Computed values

crystal & symmetry & system & method & remark & result \\
\hline
PdCo₃SiGe₃ & Cm & - & PBEsol & - & density of states within about 0.4 eV of the Fermi energy 0.576 states/eV per atom \\
Sc₆Zn₇ & R3̄m & - & PBEsol & - & density of states within about 0.4 eV of the Fermi energy 1.076 states/eV per atom \\
Ca₂Pd₄AlGe₃ & P4̄m2 & - & AM05 & - & density of states within about 0.4 eV of the Fermi energy 0.515 states/eV per atom \\
Hf₅ZrC₃O₂ & P1 & - & r2SCAN & - & density of states within about 0.4 eV of the Fermi energy 0.270 states/eV per atom; Hill-averaged shear modulus GH 124.7 GPa; E_VRH 311.2 GPa; Zr₆C₃O₂–Hf₆C₃O₂ mixing energy (C2/m endmembers as reference) -1.858 meV per atom; Poisson's ratio (Voigt–Reuss–Hill average) 0.248; longitudinal sound velocity vl (polycrystalline) 5.576 km/s \\
La2Ag4InGa3 & P-4m2 & neutral Ga vacancy (4-fold site), 30-atom cell & r2SCAN & - & density of states within about 0.4 eV of the Fermi energy 0.598 states/eV per atom \\
Pd₄In₃Al & P4/mmm & neutral Pd_Al defect, supercell size: 32 atoms & HISS & - & density of states within about 0.4 eV of the Fermi energy 0.264 states/eV per atom \\
CrAl₇ & Fm3̄m & neutral Heᵢ defect, supercell size: 32 atoms & r2SCAN & doubtful: this method may have relaxed the cell to another structure than the given one & density of states within about 0.4 eV of the Fermi energy 0.391 states/eV per atom; spin polarization around the Fermi energy -0.59 %; net μ_spin per cell 13.29 Bohr magnetons; largest single-site spin moment (m_max) 3.313 Bohr magnetons \\
La₃N₂S & P3̄m1 & - & LDA & - & density of states within about 0.4 eV of the Fermi energy 0.225 states/eV per atom \\
FeSn2 & I4/mcm & Re substituting for Fe, 1 in 8 & PBEsol & not the ground state & density of states within about 0.4 eV of the Fermi energy 0.607 states/eV per atom; spin polarization around the Fermi energy -27.21 %; net μ_spin per cell 10.58 Bohr magnetons; largest single-site spin moment (m_max) 1.780 Bohr magnetons \\
CuInCr₄Se₈ & I4̄m2 & Cl_Se defect (next to 3 Cr and 1 Cu), 1-in-16 replacement & PBEsol & - & density of states within about 0.4 eV of the Fermi energy 0.280 states/eV per atom; spin polarization around the Fermi energy 36.35 %; net μ_spin per cell 24.09 Bohr magnetons; largest single-site spin moment (m_max) 2.979 Bohr magnetons \\
Ca₂In₅Ga & I4/mmm & Sn_In defect (next to 4 Ca, 2 Ga and 6 In), 1-in-20 replacement & r2SCAN & - & density of states within about 0.4 eV of the Fermi energy 0.455 states/eV per atom \\
Zr₅C₄N & C2/m & neutral Va_Zr defect (site 3 of 3), supercell size: 30 atoms & SOGGA & - & density of states within about 0.4 eV of the Fermi energy 0.286 states/eV per atom \\
güggenite (MgCu₂O₃) & - & Ir_Mg defect, 1-in-8 replacement & r²SCAN+D3(BJ)-ATM & doubtful & density of states within about 0.4 eV of the Fermi energy 0.242 states/eV per atom; net μ_spin per cell 3.266 Bohr magnetons \\
Sr2CaPt6PdB2 & C2/m & Ag substituting for Pt, 1 in 18 & r²SCAN+D3(BJ)-ATM & - & density of states within about 0.4 eV of the Fermi energy 0.241 states/eV per atom \\
TiV₄W & F4̄3m & Hf_V defect, 1-in-16 replacement & mBEEF & - & density of states within about 0.4 eV of the Fermi energy 1.226 states/eV per atom \\
IrWO₅ & Amm2 & F_O defect (next to 2 Ir and 1 W), 1-in-20 replacement & HSE06 & - & density of states within about 0.4 eV of the Fermi energy 0.165 states/eV per atom \\